Computed values

gas-phase oxidative addition Mo(EtCp)2 + SiH4 → MoH(EtCp)2(SiH3)
functional: ωB97X-D3(BJ)
Hirshfeld charge at the Mo center of the product: 0.32 e